First-principles data

Task: estimate the HSE06 with spin-orbit coupling where it matters, at 300 K result for CdBaS₂ (Pnma).
Answer: m*_DOS,h (HSE06) 1.87 m₀

Q: What does HSE06 with spin-orbit coupling where it matters, at 300 K give for strontium trisulfide (Aea2)?
A: The m*_DOS,h (HSE06) is 0.76 m₀.

Q: What does HSE06 with spin-orbit coupling where it matters, at 300 K give for Ba₂S₃ (I4₁md)?
A: The m*_DOS,h (HSE06) is 4.12 m₀.

Task: estimate the HSE06 with spin-orbit coupling where it matters, at 300 K result for GaIn₂TlSe₄ (I222).
Answer: m*_DOS,h (HSE06) 0.72 m₀

Q: What does HSE06 with spin-orbit coupling where it matters, at 300 K give for In₅TlS₆ (P2₁/m)?
A: The m*_DOS,h (HSE06) is 0.70 m₀.

Q: What does HSE06 with spin-orbit coupling where it matters, at 300 K give for Cd2ZnS3 (Imm2)?
A: The m*_DOS,h (HSE06) is 1.03 m₀.

Task: estimate the HSE06 result for chalcopyrite CdSiAs2 (I-42d).
Answer: m*_DOS,h (HSE06) 0.29 m₀, Nv*K* for holes (HSE06) 1.0, smallest eigenvalue of the HSE06 hole effective mass tensor 0.18 m₀, HSE06 hole effective mass along the heaviest direction 0.45 m₀, minimum vertical separation between the two highest valence bands near the VBM (HSE06) 0.20 eV and assured hole Fermi surface complexity factor (HSE06) 1.0

Q: What does HSE06 with spin-orbit coupling where it matters, at 300 K give for Ca₄N₂S (Pnma) (carriers: holes)?
A: The m*_DOS,h (HSE06) is 2.33 m₀.

Task: estimate the HSE06 with spin-orbit coupling where it matters, at 300 K result for zinc telluride.
Answer: m*_DOS,h (HSE06) 0.73 m₀

Task: estimate the HSE06 with spin-orbit coupling where it matters, at 300 K result for Zn₄Se₃S (R3m).
Answer: m*_DOS,h (HSE06) 0.64 m₀

Q: What does HSE06 with spin-orbit coupling where it matters, at 300 K give for Cd₃Te₂S (Cc) (carriers: holes)?
A: The m*_DOS,h (HSE06) is 0.57 m₀.

Task: estimate the HSE06 with spin-orbit coupling where it matters, at 300 K result for Be₂Ge₂AsP₃ (C2) (carriers: holes).
Answer: m*_DOS,h (HSE06) 0.44 m₀

Q: What does HSE06 with spin-orbit coupling where it matters, at 300 K give for strontium zinc oxide (Pnma)?
A: The m*_DOS,h (HSE06) is 4.91 m₀.

Task: estimate the HSE06 with spin-orbit coupling where it matters, at 300 K result for Bi₂Sr₄O (I4mm).
Answer: m*_DOS,h (HSE06) 0.32 m₀